Simulation summary

α-cristobalite SiO₂(101) slab with 4.9 single Si–OH groups per square nanometer of surface, reaction O-H* + BEt3 → O-BEt2* + C2H6 (first ligand exchange), periodic cell with a 1.63 nm² cross section by HSE06-D3(BJ)//r²SCAN+rVV10 with a CCSD(T) cluster correction (remark: not checked against measurements) -> energy of adsorption of the unreacted species (exothermic taken as negative) -0.59 eV, energy of the separated products relative to the separated reactants -1.69 eV, energy of the adsorbed products relative to the separated reactants, prior to desorption -1.98 eV, desorption energy of the gas-phase product 0.28 eV